First-principles data

According to r2SCAN, S on Al's site near Al on Ru's site in Al1 Ru1 in Pm-3m, cubic has a relaxation volume in a 216-site supercell of 1.3 Å3, a distance from the point-defect atom to the closest ruthenium atom of 2.28 Å and a Bader net charge of the sulfur atom forming the defect of -0.65 e. At the r2SCAN level, a Ga-site vacancy in Ga1 Sb1 (lowest formation energy configuration for each q) (remark: the spin is unsure; not checked against measurements) shows a relaxation volume at charge -1, Fermi level at the top of the valence band of -22.6 Å3, a relaxation volume in charge state -1 with the Fermi level at the conduction band minimum of -45.2 Å3, a slope of defect formation energy vs. (001) biaxial tensile strain, charge state -1, Fermi level at VBM of 87 meV/%, a strain sensitivity of the defect formation energy under [110] uniaxial tensile stress, signed minimum over orientations (q = -1, Fermi level at VBM) of 20 meV/% and an upper limit over orientations of the formation energy vs. tensile strain slope, uniaxial stress along [110], charge -1, Fermi energy at the valence band edge of 65 meV/%. At the DD-r²SCAN level, Zr on In's site next to interstitial O in bixbyite In2O3 in Ia-3 (in its lowest form at each charge) (remark: not checked against measurements) shows a relaxation volume at charge +1, Fermi level at the top of the valence band of 7.2 Å3, a relaxation volume in charge state +1 with the Fermi level at the conduction band minimum of 12.9 Å3, a minimum dE_f/dε over defect orientations for biaxial tensile strain in the (001) plane, q = +1, EF at the VBM of -104 meV/%, a maximum dE_f/dε over defect orientations for biaxial tensile strain in the (001) plane, q = +1, EF at the VBM of -54 meV/%, a strain sensitivity of the defect formation energy under [110] uniaxial tensile stress, signed minimum over orientations (q = +1, Fermi level at VBM) of -61 meV/% and an upper limit over orientations of the formation energy vs. tensile strain slope, uniaxial stress along [110], charge +1, Fermi energy at the valence band edge of -9 meV/%. At the HSE06 level, the H-Mg pair (H_i–Mg_B) in c-BN (lowest formation energy configuration for each q) (remark: not checked against measurements) shows a relaxation volume of the defect with charge 0 of 12.1 Å3, a strain derivative of the formation energy in charge state 0 under tensile biaxial strain in the (001) plane of -477 meV/%, a lowest slope of formation energy vs. tensile strain among defect orientations, uniaxial stress along [110], charge 0 of -260 meV/% and a dE_f/dε for uniaxial stress ∥ [110] (ε > 0 in tension, q = 0, max. over orientations) of -221 meV/%. According to r2SCAN, interstitial Sn in theta-Al2O3 in C2/m, monoclinic (in the lowest-lying minimum on its diffusion path) (remark: a rival form or path lies close; not checked against measurements) has a relaxation volume of the defect with charge 0 of 27.6 Å3. At the r2SCAN level, the vacancy-La pair (V_O–La_Hf) in Hf1 O4 Zr1 in Pc, monoclinic (ordered phase of the alloy, minimum-energy defect configuration at each q) (remark: not checked against measurements) shows a relaxation volume of the defect with charge 0 of 9.3 Å3. At the HSE06 level, the Y-Ti pair (Y_Zr–Ti_Zr) in monoclinic ZrO2 in P21/c, monoclinic (lowest formation energy configuration for each q) (remark: not checked against measurements) shows a relaxation volume at charge -1, Fermi level at the top of the valence band of 2.1 Å3, a relaxation volume in charge state -1 with the Fermi level at the conduction band minimum of 2.7 Å3, a slope of defect formation energy vs. (001) biaxial tensile strain, charge state -1, Fermi level at VBM of -20 meV/% and a slope of defect formation energy vs. tensile strain, uniaxial stress along [100], charge -1, Fermi level at the valence band edge of -42 meV/%. According to DD-r²SCAN, Co at the Al position in rhombohedral LaAlO3 in R-3c, rhombohedral (lowest formation energy configuration for each q) (remark: rough, as the host's stress is far from linear; not checked against measurements) has a relaxation volume at charge -1, Fermi level at the top of the valence band of 9.1 Å3 and a relaxation volume in charge state -1 with the Fermi level at the conduction band minimum of 10.5 Å3. According to r2SCAN, the C-Au pair (C_Si–Au_Si) in Si (lowest formation energy configuration for each q) has a relaxation volume at charge +1, Fermi level at the top of the valence band of -21.7 Å3, a relaxation volume in charge state +1 with the Fermi level at the conduction band minimum of -24.5 Å3, a slope of defect formation energy vs. (001) biaxial tensile strain, charge state +1, Fermi level at VBM of 166 meV/%, a strain sensitivity of the defect formation energy under [110] uniaxial tensile stress, signed minimum over orientations (q = +1, Fermi level at VBM) of 6 meV/% and an upper limit over orientations of the formation energy vs. tensile strain slope, uniaxial stress along [110], charge +1, Fermi energy at the valence band edge of 149 meV/%. At the HSE06 level, the Nb-In pair (Nb_Sn–In_Sn) in rutile SnO2 (lowest formation energy configuration for each q) (remark: not checked against measurements) shows a relaxation volume of the defect with charge 0 of 1.9 Å3, a strain derivative of the formation energy in charge state 0 under tensile biaxial strain in the (001) plane of -39 meV/% and a ∂E_form/∂ε for [100] uniaxial loading with free lateral relaxation, tensile strain positive, charge 0 of -8 meV/%. According to PBEsol, interstitial Ar in sinoite (Si2N2O) (in the lowest-lying minimum on its diffusion path) (remark: not checked against measurements) has a relaxation volume of the defect with charge 0 of 15.3 Å3. At the DD-r²SCAN level, the O-Si pair (O_i–Si_Ge) in Ge (lowest formation energy configuration for each q) shows a relaxation volume of the defect with charge 0 of 11.1 Å3, a (dE_f/dε_∥)_min over orientations, (001) biaxial strain, tension positive, q = 0 of -70 meV/%, an upper bound over defect orientations of the formation energy change per unit tensile biaxial strain in the (001) plane, defect charge 0 of -65 meV/%, a lowest slope of formation energy vs. tensile strain among defect orientations, uniaxial stress along [110], charge 0 of -80 meV/% and a dE_f/dε for uniaxial stress ∥ [110] (ε > 0 in tension, q = 0, max. over orientations) of 11 meV/%.